First-principles data

| Compound | Space group | Case | Theory | Remark | Result |
|---|---|---|---|---|---|
| Cu(111) (clean surface) | - | reaction Hf(NMe2)4 → Hf(NMe2)3* + NMe2* (Hf(NMe2)4 = tetrakis(dimethylamido)hafnium) at a full inhibitor layer of 1-hexyne (bound by BuCCH → C6H9* + ½ H2; 6.1 per nm²), in-plane cell area 1.48 nm², pressure of the gas 10 Pa | transition-state theory on r2SCAN+rVV10 | not checked against measurements; a surface atom is drawn up, over an unknown barrier; from a constrained structure, not a true saddle; its electronic state is in doubt; with estimated vibrations | Arrhenius Ea of the reaction from the adsorbed state at 250 °C 4.33 eV; lg(A/s⁻¹) for the forward reaction of the adsorbed reactant, T = 250 °C 9.9; log10 of the rate constant from the adsorbed state in s⁻¹ at 250 °C -31.8; log10 of the fraction of impinging molecules that react at 250 °C -47.5 |
| otherwise bare Si(001)-(2×1) with one P atom immediately beneath the site | - | reaction SiH2* → SiH* + H* (decomposition of an adsorbed fragment; the group's H moves to a surface Si atom that is bonded to its site) bridging neighbouring atoms of two dimers in one row (Si and Si), 2.36 nm² surface cell | HSE06-D3(BJ)//r2SCAN+rVV10 | not checked against measurements | energy of reaction 0.12 eV; reaction energy to the product at the most stable site found -0.25 eV |
| single Ge dopant replacing a host atom 4.5 Å under the Pd(111) surface | - | - | rev-vdW-DF2 | this method missed its lab check on pure metals | formation energy of substitutional Ge on the Pd site (referenced to the elemental solids) -1.67 eV |
| antipolar orthorhombic (Pbca) ZrO2 with Y on 6.25% of the cation sites and Ta on 6.25% of the cation sites | - | stress-free, one quasi-random Zr28Y2Ta2O64 cell | r2SCAN+rVV10 | not checked against measurements | energy relative to the polar orthorhombic Pca2_1 phase -14.2 meV per formula unit |
| SiH2F(ads) → SiHF(ads) + H(ads) on Si-terminated tetragonal WSi2(112) | - | - | rev-vdW-DF2 | - | d(Si–H) at the transition state for the bond being cleaved 1.66 Å; TS imaginary mode frequency with a frozen slab (absolute value) 92 cm⁻¹; net charge on the adsorbate at the saddle point (Bader partitioning) -0.21 e; zero-point energy correction to the forward activation energy -0.06 eV |
| protolytic equilibrium [NbO(OH)3(H2O)2] ⇌ [NbO(OH)4(H2O)]⁻ + H⁺ in aqueous medium | - | - | r2SCAN-D4/SMD//B3LYP-D4 with no outer waters and a literature proton hydration energy | the same calculation in ωB97M-V/SMD missed its lab check; the method's mean absolute error on like measurements is 4.0 log units | dissociation constant (pKa, 25 °C) 7.4 |
| elemental silicon (Si) | #227 | substitutional C on the Si site at the interstitial-type Frank partial dislocation, Burgers vector 1/3⟨111⟩, line along ⟨110⟩, fault plane (111), core structure: 5/7 ring, with every atom fourfold, one defect per 15.4 Å of line | dielectric-dependent r2SCAN hybrid on r2SCAN geometries | the same calculation in r2SCAN missed its lab check | defect–dislocation interaction energy at defect charge q = 0, with attraction counted as positive 1.69 eV |
| amorphous In2O3 | - | O atom (bonded to 3 In; 3.06 Å from the defect) at an O vacancy (charge +2; the missing O was bonded to 3 In; nearest metals In at 2.5 Å, In at 2.9 Å, In at 3.2 Å, In at 3.6 Å and In at 3.8 Å) | DFT-r2SCAN | such values missed their lab check; a learned potential made the glass; includes a lasting rearrangement of the glass | electric quadrupole coupling constant C_Q of the O-17 nucleus -4.45 MHz; quadrupole asymmetry parameter η 0.86 |
| an isolated pair of neutral Ni and Ga atoms | - | lowest electronic state found, classical scattering by the repulsive part of the potential, by centre-of-mass energy | scalar-relativistic MP2 | not checked against measurements; far from CCSD(T), as second order isn't enough | σm at 100 eV 3.53 Å²; σm at 300 eV 2.24 Å² |
| amorphous multicomponent oxide with In, Ga and Zn cations in a mole ratio of 1:1:2 | - | O atom (bonded to 1 In, 1 Ga and 1 Zn; 3.15 Å from the defect) at an O vacancy (charge +2; the missing O was bonded to 2 In and 2 Zn; nearest metals Zn at 1.7 Å, In at 2.6 Å, Ga at 3.0 Å, Zn at 3.1 Å and Zn at 3.2 Å) | LAK on r2SCAN geometries | such values missed their lab check; a learned potential made the glass; includes a lasting rearrangement of the glass | electric quadrupole coupling constant C_Q of the O-17 nucleus 6.72 MHz |
| Lu+Ta co-substituted Hf0.5Zr0.5O2 with the tetragonal P42/nmc structure (cation-site fractions: 6.25% Lu, 6.25% Ta) | - | relaxed lattice parameters and positions (zero stress), one Hf14Zr14Lu2Ta2O64 SQS, no configurational averaging | r2SCAN+rVV10 | - | average Z*_Born(Lu) 3.96 e; average Z*_Born(Hf) 5.32 e; average Z*_Born(Zr) 5.41 e; average Z*_Born(Ta) 6.14 e; average Z*_Born(O) -2.66 e |
| Ga-doped monoclinic Hf0.5Zr0.5O2 (P21/c) with Ga on 12.5% of cation sites and charge-compensating vacancies on 3.12% of O sites | - | epitaxially strained to the (001) plane of the polar phase at 0% biaxial strain, in its own lowest-energy orientation, single Hf14Zr14Ga4O62 SQS | DFT (LDA) | not checked against measurements | mean static k value at fixed strain 17.9; static permittivity normal to the film at fixed strain, with its long axis along the film's normal and its twofold axis in the film's plane 15.6; average high-frequency dielectric constant ε∞ 5.02; lowest principal static dielectric constant at constant strain 15.5; middle principal static relative permittivity at fixed strain 18.8; largest principal static dielectric constant at fixed strain 19.5 |